Simulation summary

r2SCAN+rVV10 predicts that initially bare Mo(110), after adsorbing 10.7 Cl per nm² (0.84 nm² cell) (remark: from a provisional projection) has a bond-averaged Cl-Mo ICOHP for added Cl atoms with Mo coordination number 3 of -2.29 eV and an average Cl–Mo ICOBI of added Cl atoms coordinated to 3 Mo of 0.32.